First-principles data

PBEsol on HSE06 geometries gives a pair made of a substitutional Zn impurity at the Sn site and a substitutional N impurity at the O site in rutile SnO2 in P42/mnm, #136 (charge 0, spin 1/2, about C1 symmetry, nucleus: Sn with 5 O at 2.03 to 2.08 Å and 1 N at 2.17 Å, 2.17 Å from the atom with the most spin) (remark: the isotropic part lacks core polarization) an isotropic ¹¹⁹Sn hyperfine coupling constant A_iso of 233 MHz and an axial component b of the tin-119 hyperfine tensor (A∥ = A_iso + 2b) of 5.29 MHz.